Computed values

interstitial H near the interface of SiO2 on the polar faces of 4H-SiC, 4.7 Å into the 4H-SiC from interface 2, the C face, (000-1), of 4H-SiC against SiO2, bonded to 1 C + 1 Si at charge +1, bonded to 3 Si at charge -1
functional: HSE
remark: one site in one model; a metastable level; this method missed its lab check
thermodynamic charge-state transition energy (+1/0) measured from the valence band top of 4H-SiC: 2.36 eV
energy of the 4H-SiC CBM above the +1/0 transition level: 0.77 eV
+1/0 trap level above the valence band edge of amorphous SiO2: 4.78 eV
depth of the (+1/0) defect level below the conduction band edge of amorphous SiO2: 2.69 eV
thermodynamic charge-state transition energy (0/-1) measured from the valence band top of 4H-SiC: 1.23 eV
energy of the 4H-SiC CBM above the 0/-1 transition level: 1.90 eV